- single H₂O (molecular or dissociated into 2 OH) in a-GaZnO (Ga:Zn = 2:1), averaged over void-adjacent sites: HISS (remark: a learned potential made the glass; not checked against measurements, and a related check on crystals missed) energy as two hydroxyls less that as the whole molecule -0.28 eV